We ran PET-OMat-S (machine-learned potential) on MnWS$_2$Se$_2$ (space group P3m1) (remark: doubtful: it includes the strain energy of another functional's geometry) and found that its E$_{form}$ is -0.54 eV atom⁻¹.

We ran DFT (PBE) on Al$_{12}$NiFe (space group Amm2) and found that its E$_{form}$ is -0.17 eV atom⁻¹.

We ran DFT-LDA on a two-dimensional crystal of ordered NbTe$_{1.5}$Se$_{0.5}$ (remark: doubtful: it includes the strain energy of another functional's geometry) and found that its E$_{form}$ is -0.46 eV atom⁻¹.

In the lab, AlRu (Pm-3m) shows a formation enthalpy of -0.64 eV/atom. We ran DFT-LDA on AlRu (space group R$\bar{3}$m) and found that its E$_{form}$ is -0.33 eV atom⁻¹.

Experiment gives SiC (phase not stated) a formation enthalpy of -15 kcal/mol (298 K). We ran WC on 21R-SiC (space group R3m) (remark: doubtful: it includes the strain energy of another functional's geometry) and found that its E$_{form}$ is -0.28 eV atom⁻¹.

We ran PET-OMat-S (machine-learned potential) on a two-dimensional crystal of WSe$_2$ and found that its E$_{form}$ is -0.46 eV atom⁻¹.

We ran PBE+U on TlMn$_2$Sr$_4$O$_9$ (space group Fmm2) and found that its E$_{form}$ is -2.48 eV atom⁻¹.

We ran r2SCAN+rVV10 on Ru$_3$MoNb$_2$Si$_3$ (space group Amm2) (remark: doubtful: it includes the strain energy of another functional's geometry) and found that its E$_{form}$ is -0.59 eV atom⁻¹.

When ordered Hf$_{0.5}$Ti$_{0.5}$WSi$_2$ (space group Pmm2) is calculated with SevenNet-0 (machine-learned potential), the E$_{form}$ is -0.38 eV atom⁻¹.

In the lab, SrF2 (Fm-3m) shows a formation enthalpy of -1214 kJ/mol (298 K). We ran r2SCAN meta-GGA on cubic SrF$_2$ and found that its E$_{form}$ is -4.23 eV atom⁻¹.

We ran PET-OMat-S (machine-learned potential) on AlYB$_2$N$_4$ (space group P3m1) and found that its E$_{form}$ is -0.63 eV atom⁻¹.

When ordered Mg$_{0.5}$Zn$_{0.5}$Cl$_2$ (space group P$\bar{4}$m2) is calculated with rev-vdW-DF2, the E$_{form}$ is -1.61 eV atom⁻¹.

When SnTiO$_4$ (space group Pnc2) is calculated with DFT (PBE), the E$_{form}$ is -2.32 eV atom⁻¹.

We ran DFT (PBE) on a two-dimensional crystal of ReMoS$_4$ and found that its E$_{form}$ is -0.59 eV atom⁻¹.

When Sc$_2$MgC$_2$ (space group P$\bar{3}$m1) is calculated with PET-OMAD-S (machine-learned potential), the E$_{form}$ is -0.16 eV atom⁻¹.

We ran vdW-DF-C09 on ordered InGa$_{0.5}$Al$_{0.5}$O$_3$ (space group P$\bar{6}$m2) and found that its E$_{form}$ is -2.27 eV atom⁻¹.

We ran DFT (PBEsol) on CoCuAl2 (space group Pmc21) and found that its E$_{form}$ is -0.34 eV atom⁻¹.

We ran rSCAN on PbSiGe$_2$ (space group P3m1) (remark: doubtful: it includes the strain energy of another functional's geometry) and found that its E$_{form}$ is 0.26 eV atom⁻¹.

When Al$_2$GaSb$_2$As (space group P3m1) is calculated with revPBE (remark: doubtful: it includes the strain energy of another functional's geometry), the E$_{form}$ is -0.24 eV atom⁻¹.

We ran DFT (PBEsol) on ilmenite-type MgSnO3 (space group R-3) and found that its E$_{form}$ is -2.20 eV atom⁻¹.

We ran DFT-LDA on Al$_4$B$_4$N$_7$As (space group Pm) (remark: doubtful: it includes the strain energy of another functional's geometry) and found that its E$_{form}$ is -0.98 eV atom⁻¹.

We ran DFT (PBE) on Mn$_2$PBr (space group P3m1) (remark: not the ground state; doubtful: it includes the strain energy of another functional's geometry) and found that its E$_{form}$ is 0.02 eV atom⁻¹.

We ran DFT (PBE) on Ta$_3$WS$_7$Se (space group P3m1) (remark: doubtful: it includes the strain energy of another functional's geometry) and found that its E$_{form}$ is -1.01 eV atom⁻¹.

When PtSn$_3$Se$_8$ (space group P$\bar{3}$m1) is calculated with rVV10, the E$_{form}$ is -0.31 eV atom⁻¹.